Simulation summary

diamond-cubic germanium, point defect $\mathrm{Cu_{Ge}}$, at the measured lattice, charge 0, spin 1/2, about Cs symmetry, nucleus: Ge with 4 Ge at 2.44 to 2.45 Å, 3.96 Å from the atom with the most spin, mean of 2 alike by r2SCAN on HSE06 geometries (remark: probably depends on the cell's size; sensitive to the k-mesh; the isotropic part lacks core polarization) => isotropic ⁷³Ge hyperfine coupling a -4.00 MHz, axial ⁷³Ge hyperfine coupling b (A∥ = a + 2b) -1.07 MHz